First-principles data

Formula	Space group	Functional	Result	measured
akimotoite (MgSiO3)	R-3	r²SCAN	density 3.80 g/cm³; energy above competing phases 109 meV/atom; cohesive energy 5.94 eV/atom	density = 3.81 g/cm³ (ilmenite)
monoclinic Ti8C4N3	C2/m, no. 12	anisotropic Eliashberg theory in r²SCAN	superconducting temperature by anisotropic Eliashberg theory in r2SCAN 0.2 K	-